DFT results

Calculations on Al replacing Mg in copper magnesium gallium selenide (CuMg2GaSe4) (I-42m) (in the growth that favours it most) with r2SCAN with HSE06 band edges (remark: further charges may be stable) yield a formation energy with the Fermi level at midgap of 0.09 eV. With r2SCAN with HSE06 band edges, we obtain for a native Ni interstitial in nickel scandium oxide (Ni2Sc2O7) (Fd-3m) (in equilibrium with the phases into which the crystal would decompose) (remark: further charges may be stable) a formation energy with the Fermi level at midgap of 2.49 eV. Calculations on As replacing Se in Hg2P2Se6 (C2/c) (site 8f at 0.13 0.2 0.61, in the growth that favours it most) with r2SCAN+rVV10 with HSE06 band edges yield a formation energy with the Fermi level at midgap of 0.67 eV. With r2SCAN with HSE06 band edges, we obtain for Zr replacing Lu in M-type LuTaO4 (C2/c) (in the growth that favours it most) a formation energy with the Fermi level at midgap of -1.17 eV. With r2SCAN with HSE06 band edges, we obtain for a H interstitial in alpha-Mg2V2O7 (in the growth that favours it most) a formation energy with the Fermi level at midgap of 0.18 eV. With r2SCAN+rVV10 with HSE06 band edges, we obtain for a missing O atom in Au(SeO3)Cl (P-1) (site 2i at 0.34 0.65 0.05, in equilibrium with the phases into which the crystal would decompose) (remark: further charges may be stable) a formation energy with the Fermi level at midgap of 1.06 eV. Calculations on a native H interstitial in tetragonal KBH4 (in equilibrium with the phases into which the crystal would decompose) with r2SCAN with HSE06 band edges yield a formation energy with the Fermi level at midgap of 2.42 eV. Calculations on C replacing Al in intermetallic TiFeIrAl (F-43m) (in the growth that favours it most) with r2SCAN with HSE06 band edges yield a formation energy with the Fermi level at midgap of 5.32 eV. With r2SCAN with HSE06 band edges, we obtain for interstitial Se in GaPSeS3 (P1) (in the growth that favours it most) (remark: further charges may be stable) a formation energy with the Fermi level at midgap of 1.27 eV. With r2SCAN with HSE06 band edges, we obtain for N replacing O in barium tin niobium oxide (Ba6SnNb4O18) (R-3m) (site 18h at 0.16 0.84 0.69, in the growth that favours it most) (remark: further charges may be stable) a formation energy with the Fermi level at midgap of 2.22 eV. Calculations on O replacing Se in bismuth selenide (Bi2Se3) (C2/m) (site 4i at 0.17 0 0.14, in the growth that favours it most) with r2SCAN+rVV10 with HSE06 band edges yield a formation energy with the Fermi level at midgap of 0.93 eV. Calculations on Cu replacing Ba in tetragonal BaTiO3 (P4mm) (in the growth that favours it most) with r2SCAN with HSE06 band edges (remark: By its imaginary polar vibration the perfect crystal would distort at 0 K, and these numbers are for the undistorted form) yield a formation energy with the Fermi level at midgap of 1.11 eV.